With r2SCAN, we obtain for gamma-ZrH (space group P42/mmc) a density of 5.84 g/cm³, an energy above the lowest-energy combination of other phases of -13 meV atom⁻¹ and a Fermi-level density of states of 0.44 per eV per atom.

Calculations on LiNbO3-type ZnSnO3 with HSE06 yield a calculated lowest direct bandgap of 3.15 eV and a calculated E_g^SOC of 3.14 eV. When ZnSnO3 (R3c) is measured, the band gap is 3.4 eV.